Calculated properties

[PBEsol] polar Pca2₁ HfO₂ containing Al on 6.25% of cation sites together with compensating O-site vacancies on 1.56% of O sites, clamped to the polar phase's (001) plane at -2% biaxial strain, in its own lowest orientation, one quasi-random Hf30Al2O63 cell (remark: not checked against measurements): total energy relative to the ferroelectric orthorhombic (Pca2_1) film = -18.2 meV per formula unit
[optB88-vdW//r²SCAN+rVV10] hydroxylated monoclinic ZrO2(-111), with 4.5 bridging OH per nm², reaction O-H* + HfCp(NMe2)3 → O-Hf(C5H5)(NMe2)2* + HNMe2 (HfCp(NMe2)3 = (cyclopentadienyl)tris(dimethylamido)hafnium), 1.33 nm² cell (remark: r2SCAN+rVV10 missed its lab check on barriers; a lower, reacted state exists; includes a rearrangement of the surface): barrier height measured from the adsorbed state = 0.07 eV